Simulation summary

* anatase TiO2:Cl (I41/amd) with Cl_O on 1.56% of O sites, 9.1×10²⁰ cm⁻³, neutral dopants in periodic images, cell of undoped host at r2SCAN, Cs, no SOC: TASK on r²SCAN geometries (remark: the same calculation in HSE06 missed its lab check; another form is close in energy, and other methods may prefer it) calculated change in Eg on adding as many electrons to the undoped host in jellium 0.050 eV, optical effective mass m*_opt of the dopant-free host with as many extra electrons and a uniform neutralizing background 0.910 mₑ, unscreened Drude plasma energy with the dopants replaced by jellium at the same free-electron density 1.18 eV
* γ-InSe (R3m) with 3.12 % of the In atoms substituted by Zn, i.e. 5.3×10²⁰ Zn per cm³, bulk, neutral dopants in a periodic supercell, site with 3 Se and 1 In neighbors below the layer midplane (along z), pristine r2SCAN+rVV10 lattice constants, 3m site symmetry, SOC neglected: r²SCAN on r²SCAN+rVV10 geometries (remark: the same calculation in HSE06 missed its lab check; another form is close in energy, and other methods may prefer it) calculated shift in band-gap energy when the undoped host is given as many holes, balanced by a uniform negative background charge 0.017 eV, optical bandgap increase of the undoped host with as many holes in a homogeneous neutralizing background 0.627 eV, optical effective mass of the undoped host with the same number of holes in a jellium background 0.551 mₑ, unscreened plasma frequency ħω_p (undoped host, same hole density, compensating jellium) 1.15 eV
* heavily Be-doped InAlP2 (P-4m2) with 6.25% substitution on the Al sublattice (6.8×10²⁰ cm⁻³), long-range-ordered alloy, regularly spaced neutral dopants, constrained to the pristine r2SCAN cell, no SO coupling: r2SCAN (remark: the same calculation in HSE06 missed its lab check) calculated shift in band-gap energy when the undoped host is given as many holes, balanced by a uniform negative background charge 0.028 eV, optical effective mass of the undoped host with the same number of holes in a jellium background 0.666 mₑ, unscreened plasma frequency ħω_p (undoped host, same hole density, compensating jellium) 1.19 eV
* F-43m phase of ZnTe with Al-for-Zn substitution at 6.25% of the Zn positions (doping level 1.1×10²¹ cm⁻³), ordered neutral dopants, r2SCAN+rVV10 lattice parameters of the pristine host, spin-orbit coupling neglected: r2SCAN (remark: the same calculation in HSE06 missed its lab check) calculated change in Eg on adding as many electrons to the undoped host in jellium -0.015 eV
* Ga:CdSe in the wurtzite (P6₃mc) phase at [Ga] = 1.1×10²¹ cm⁻³ (6.25% of the Cd sites), ordered neutral dopants, r2SCAN+rVV10 lattice parameters of the pristine host, spin-orbit coupling neglected: LAK on r²SCAN geometries (remark: the same calculation in HSE06 missed its lab check) calculated change in Eg on adding as many electrons to the undoped host in jellium -0.008 eV, shift of the absorption edge to higher energy in the dopant-free host with the same number of extra electrons in jellium 1.495 eV, optical effective mass m*_opt of the dopant-free host with as many extra electrons and a uniform neutralizing background 0.472 mₑ, unscreened Drude plasma energy with the dopants replaced by jellium at the same free-electron density 1.79 eV
* Zn2SnO4 (P4122) with Ti on 12.5% of the Zn sites (3.1×10²¹ cm⁻³), periodic array of neutral dopants, site beside 6 O, at the undoped r2SCAN lattice, no spin-orbit coupling: HSE06 on r²SCAN geometries (remark: this method missed its lab check) calculated change in Eg on adding as many electrons to the undoped host in jellium -0.291 eV, shift of the absorption edge to higher energy in the dopant-free host with the same number of extra electrons in jellium 1.766 eV, optical effective mass m*_opt of the dopant-free host with as many extra electrons and a uniform neutralizing background 0.539 mₑ, unscreened Drude plasma energy with the dopants replaced by jellium at the same free-electron density 2.81 eV
* F-43m phase of BAs with C-for-B substitution at 6.25% of the B positions (doping level 2.3×10²¹ cm⁻³), periodic charge-neutral doping, pristine r2SCAN lattice constants, SOC not included: TASK on r²SCAN geometries (remark: the same calculation in HSE06 missed its lab check) calculated change in Eg on adding as many electrons to the undoped host in jellium -0.040 eV, optical effective mass m*_opt of the dopant-free host with as many extra electrons and a uniform neutralizing background 0.386 mₑ, unscreened Drude plasma energy with the dopants replaced by jellium at the same free-electron density 2.85 eV
* P63mc InN containing 2.0×10²¹ cm⁻³ of S_N substitutional defects (6.25% of N sites), periodic charge-neutral doping, pristine r2SCAN lattice constants, SOC not included: LAK on r²SCAN geometries (remark: the same calculation in HSE06 missed its lab check) calculated change in Eg on adding as many electrons to the undoped host in jellium -0.041 eV, shift of the absorption edge to higher energy in the dopant-free host with the same number of extra electrons in jellium 2.250 eV, optical effective mass m*_opt of the dopant-free host with as many extra electrons and a uniform neutralizing background 0.556 mₑ, unscreened Drude plasma energy with the dopants replaced by jellium at the same free-electron density 2.23 eV
* F-43m AlAs host with zinc incorporated at 1.56% of the aluminum lattice positions (3.4×10²⁰ cm⁻³), periodic charge-neutral doping, pristine r2SCAN lattice constants, SOC not included: r2SCAN (remark: the same calculation in HSE06 missed its lab check) calculated shift in band-gap energy when the undoped host is given as many holes, balanced by a uniform negative background charge 0.012 eV, optical effective mass of the undoped host with the same number of holes in a jellium background 0.540 mₑ, unscreened plasma frequency ħω_p (undoped host, same hole density, compensating jellium) 0.934 eV
* Fd-3m diamond doped to a level of 1.4×10²¹/cm³ by replacing 0.781% of its C with As, periodic charge-neutral doping, pristine r2SCAN lattice constants, SOC not included: r2SCAN (remark: the same calculation in HSE06 missed its lab check) calculated change in Eg on adding as many electrons to the undoped host in jellium -0.007 eV, optical effective mass m*_opt of the dopant-free host with as many extra electrons and a uniform neutralizing background 0.410 mₑ, unscreened Drude plasma energy with the dopants replaced by jellium at the same free-electron density 2.16 eV
* Si3Ge (P-4m2) containing 1.5×10²¹ Tl atoms/cm³ in place of 12.5% of the Ge atoms, long-range-ordered alloy, regularly spaced neutral dopants, constrained to the pristine r2SCAN cell, no SO coupling: HSE06 on r²SCAN geometries (remark: this method missed its lab check) calculated shift in band-gap energy when the undoped host is given as many holes, balanced by a uniform negative background charge -0.002 eV, optical effective mass of the undoped host with the same number of holes in a jellium background 0.374 mₑ, unscreened plasma frequency ħω_p (undoped host, same hole density, compensating jellium) 2.36 eV
* MgZnO2(Pmc21):Ga_Mg 6.25%, 1.3×10²¹ cm⁻³, long-range-ordered alloy, regularly spaced neutral dopants, constrained to the pristine r2SCAN cell, no SO coupling: TASK on r²SCAN geometries (remark: the same calculation in HSE06 missed its lab check) calculated change in Eg on adding as many electrons to the undoped host in jellium -0.095 eV, shift of the absorption edge to higher energy in the dopant-free host with the same number of extra electrons in jellium 0.948 eV, optical effective mass m*_opt of the dopant-free host with as many extra electrons and a uniform neutralizing background 0.512 mₑ, unscreened Drude plasma energy with the dopants replaced by jellium at the same free-electron density 1.89 eV